Calculated properties

| formula | case | method | remark | impurity segregation energy with respect to the substitutional position in bulk Ru (negative = attractive) [eV] |
|---|---|---|---|---|
| (21-31) twin boundary in hcp Ru with Cr solute | Ru substitutional site, 1.3 Å off the boundary plane, 1 solute/0.93 nm² | r2SCAN meta-GGA | this method missed its lab check | -0.30 |